First-principles data

1. hexagonal Si3N4 (10-10)/TiO2 (100) (P42/mnm) stack, coincidence cell 2: r2SCAN+rVV10 work of separation (WoS) 1.45 J m⁻², minimum atom–atom distance between film and substrate 1.68 Å, dipole potential step across the interface 1.49 eV
2. hexagonal AuSn (0001)/cubic CdF2 (111) stack: r2SCAN+rVV10 (remark: this method failed a lab check: work of separation) work of separation (WoS) 0.0843 J m⁻²
3. rock-salt LiF (100)/trigonal MgBr2 (0001) stack: r2SCAN+rVV10 work of separation (WoS) 0.194 J m⁻², minimum atom–atom distance between film and substrate 3.25 Å, dipole potential step across the interface -0.0279 eV
4. Fm-3m CaF2(111) on P21/m TiS3(001), fit 2: r2SCAN+rVV10 work of separation (WoS) 0.310 J m⁻², minimum atom–atom distance between film and substrate 3.09 Å, dipole potential step across the interface 0.126 eV
5. Ir (001)/YAlO3 (001): r2SCAN+rVV10 (remark: this method failed a lab check: a work of adhesion's change between two substrates) interfacial cleavage energy 2.00 J m⁻², work of adhesion (limited to the metal's work of cohesion) 2.00 J m⁻², contact angle θ 116 deg
6. orthorhombic BaCu2Se2 (101)/rhombohedral Sb2Te2Se (0001) stack: r2SCAN+rVV10 work of separation (WoS) 0.361 J m⁻², minimum atom–atom distance between film and substrate 2.71 Å
7. P21/m Ta2Se3(10-1) on P-3m1 La2O3(0001): r2SCAN+rVV10 (remark: this method failed a lab check: work of separation) work of separation (WoS) 0.849 J m⁻²
8. trigonal HfSe2 (0001)/rhombohedral CrCl3 (0001) stack: r2SCAN+rVV10 work of separation (WoS) 0.207 J m⁻², minimum atom–atom distance between film and substrate 3.49 Å, dipole potential step across the interface 0.0311 eV
9. rhombohedral BiFeO3 (11-20)/rhombohedral LaAlO3 (10-14) stack: r2SCAN+rVV10 work of separation (WoS) 2.89 J m⁻², minimum atom–atom distance between film and substrate 1.89 Å, dipole potential step across the interface 0.214 eV
10. Fd-3m ZnRh2O4(111) on P63/mmc MoTe2(0001): r2SCAN+rVV10 work of separation (WoS) 1.02 J m⁻², minimum atom–atom distance between film and substrate 2.55 Å, dipole potential step across the interface -0.0292 eV
11. tetragonal BaNb4O6 (001)/rhombohedral Bi (01-12) stack: r2SCAN+rVV10 work of separation (WoS) 0.744 J m⁻², minimum atom–atom distance between film and substrate 3.11 Å, Φ(BaNb4O6) − Φ(Bi) -0.913 eV
12. orthorhombic YAlO3 (100)/monoclinic Zn3Mo2O9 (001) stack: r2SCAN+rVV10 work of separation (WoS) 1.41 J m⁻², minimum atom–atom distance between film and substrate 1.89 Å, dipole potential step across the interface -0.369 eV
13. fluorite ThO2 (111)/InSe (0001) (P63/mmc) stack: r2SCAN+rVV10 work of separation (WoS) 0.451 J m⁻², minimum atom–atom distance between film and substrate 3.40 Å, dipole potential step across the interface 0.247 eV
14. P63mc BeO(0001)A on P63mc ZnO(10-10): r2SCAN+rVV10 work of separation (WoS) 1.48 J m⁻², minimum atom–atom distance between film and substrate 1.63 Å, dipole potential step across the interface -0.587 eV
15. cubic MgAu (111)/hexagonal BN (0001) stack: r2SCAN+rVV10 (remark: this method failed a lab check: work of separation) work of separation (WoS) 0.420 J m⁻²
16. hexagonal WN (0001)/fcc Cu (111) stack, coincidence cell 2: r2SCAN+rVV10 work of separation (WoS) 4.71 J m⁻², minimum atom–atom distance between film and substrate 2.46 Å, Φ(WN) − Φ(Cu) 0.348 eV
17. WC-type MoP (10-11)/monoclinic HgCdO2 (11-1) stack: r2SCAN+rVV10 (remark: this method failed a lab check: work of separation) work of separation (WoS) 2.19 J m⁻²
18. monoclinic Ni3Sn4 (100)/cubic HfN (100) stack: r2SCAN+rVV10 work of separation (WoS) 2.90 J m⁻², minimum atom–atom distance between film and substrate 1.90 Å, Φ(Ni3Sn4) − Φ(HfN) 2.10 eV
19. CoAl (110)/N-ended tungsten carbide-type TaN (10−12): r2SCAN+rVV10 interfacial cleavage energy 2.46 J m⁻², work of adhesion (limited to the metal's work of cohesion) 2.46 J m⁻², contact angle θ 94.5 deg, equilibrium interfacial distance d0 1.45 Å
20. cubic CoO (100)/cubic CrN (100) stack: r2SCAN+rVV10 work of separation (WoS) 3.04 J m⁻², minimum atom–atom distance between film and substrate 2.09 Å, dipole potential step across the interface -0.669 eV
21. rhombohedral Al2O3 (01-12)/tetragonal CuInS2 (101) stack: r2SCAN+rVV10 work of separation (WoS) 0.668 J m⁻², minimum atom–atom distance between film and substrate 2.15 Å, dipole potential step across the interface -1.02 eV
22. pyrochlore La2Zr2O7 (110)/orthorhombic K2S3 (010) stack: r2SCAN+rVV10 work of separation (WoS) 0.464 J m⁻², minimum atom–atom distance between film and substrate 2.59 Å, dipole potential step across the interface 0.898 eV
23. cubic CuBr (110)/orthorhombic CsPbBr3 (010) stack: r2SCAN+rVV10 work of separation (WoS) 0.253 J m⁻², minimum atom–atom distance between film and substrate 2.37 Å, dipole potential step across the interface 1.14 eV
24. cubic BaTe (100)/cubic RbBr (100) stack: r2SCAN+rVV10 work of separation (WoS) 0.485 J m⁻², minimum atom–atom distance between film and substrate 3.45 Å, dipole potential step across the interface 0.759 eV